Sr2Ba4Te5S [Cm] by PBEsol+D3(BJ) (remark: doubtful: it includes the strain energy of another functional's geometry) => mixing enthalpy with respect to P-3m1 Ba2SrS3 and P-3m1 Ba2SrTe3 22.68 meV atom⁻¹